Be2Sn2P3As (space group C2, no. 5), +2.4% biaxial strain in the (001) plane
functional: SevenNet-0+D3(BJ) (machine-learned potential)
cell volume per atom: 20.2 Å^3/atom

Cd2SeTe (space group P-4m2, no. 115)
functional: r2SCAN
cell volume per atom: 32.0 Å^3/atom